Calculated properties

[r2SCAN meta-GGA] ZnGa2S4 in P-42m, No. 111: volumetric mass density = 3.81 g cm⁻³, energy above the convex hull of competing phases = 9 meV per atom, cohesive energy per atom = 3.57 eV atom⁻¹ [measured: ZnGa2S4 (defect chalcopyrite, I-4): density 3.8 g/cm³ (structure uncertain)]
[rev-vdW-DF2] CaB2C6 in P6/mmm, No. 191: net magnetic moment μ = 0.00 μB/atom
[DFT (PBEsol)] Sc6Se2S in P2_1/c, No. 14: electron-phonon resistivity at 300 K = 153.1 micro-ohm cm
[r2SCAN+rVV10] BaAg4Te3 in P4/mmm, No. 123: B0 = 49 GPa
[HSE06 hybrid DFT] Ca2La2In2N in I4_1/amd, No. 141: phonon MFP at 50% of cumulative κL at 300 K from the HSE06 Boltzmann transport equation = 16.7 nm, Γ_4ph/Γ_total of heat-carrying modes (300 K, BTE, HSE06) = 9.4 %
[r2SCAN meta-GGA] Pd7Au in Fm-3m, No. 225, (110) facet: work function = 4.88 eV
[r2SCAN+rVV10] MgZn7O8 in P3m1, No. 156: hydrostatic piezoelectric strain constant = 0.4 pC/N, minimum principal strain per unit electric field along the polar axis = -6.5 pC/N, maximum shear piezoelectric coefficient = 18.5 pC/N, maximum thickness-shear mode (TSM) coupling k² = 17.6 %
[r2SCAN meta-GGA] Mg2TaN3 in Cmc2_1, No. 36: ε∞ = 4.89, frequency of the lowest-lying optic mode at the zone centre = 136 cm-1, highest phonon frequency at Γ with the non-analytical term correction = 873 cm-1, mean wavenumber of the polar vibrational modes = 446 cm-1, ε_ionic = 4.37